Calculated properties

formula  system  method  remark  in-plane infrared intensity I_x + I_y per cell [km/mol]
α-cristobalite SiO2(101) with 4.9 single silanols per nm²  band of the torsion of OH bonded to Si (one mode per cell) at the reacting site before the step Hf-O-H* + ZrCl4 → Hf-O-ZrCl3* + HCl (earlier: HfCl4 binds at O-H and loses Cl as HCl, then H2O replaces the grafted group's Cl with OH, releasing HCl (three times)), 1.6 nm² cell  GGA-PBEsol  not checked against measurements; rough, from few k-points  130